DFT results

crystal & symmetry & system & functional & electronic DOS in a window of about ±0.4 eV centered on the Fermi energy [states/eV per atom] \\
\hline
SrMg$_{2}$AuGa & I4mm, #107 & Zn on the Mg site (Zn$_\text{Mg}$), 1/10 substitution & vdW-DF-C09 & 0.558 \\
W$_{2}$Ru$_{5}$Co & Amm2, #38 & - & HSE06 & 0.616 \\